Simulation summary

CaLaIr in Pnma, neutral Ir vacancy, 24-atom cell, from the pure elements by PET-OMat-S (machine-learned potential) -> formation enthalpy 1.79 eV
La3Pd2Ag in R-3c, neutral La vacancy, 24-atom cell, from the pure elements by rev-vdW-DF2 (remark: doubtful: it includes the strain energy of another functional's geometry) -> formation enthalpy 2.52 eV
Ca5CoO6 in C2/m, neutral Ca self-interstitial, 36-atom cell, from the pure elements by DFT-HSE06 (remark: doubtful: it includes the strain energy of another functional's geometry) -> formation enthalpy 2.26 eV
HfSnPtSe6 in Cm, neutral Se vacancy (next to 1 Hf and 2 Sn), 27-atom cell, from the pure elements by HSE06+D3(BJ) (remark: doubtful: it includes the strain energy of another functional's geometry) -> formation enthalpy 2.32 eV
ordered Sc0.625In0.375N in Fmm2, neutral N vacancy (site 2 of 4), 32-atom cell, from the pure elements by DFT-r2SCAN -> formation enthalpy 3.45 eV
TaRhCoZn in I-4m2, neutral Co antisite on the Rh site, 32-atom cell, from the pure elements by r2SCAN+rVV10 -> formation enthalpy 0.98 eV
SrRhGe3 in I4mm, neutral Ge antisite on the Rh site, 25-atom cell, from the pure elements by DFT (LDA) (remark: doubtful: it includes the strain energy of another functional's geometry) -> formation enthalpy 1.54 eV
Y6BiSe5 in C2/m, neutral Se vacancy (site 1 of 3), 36-atom cell, from the pure elements by r2SCAN+SOC (remark: doubtful: it includes the strain energy of another functional's geometry) -> formation enthalpy 4.22 eV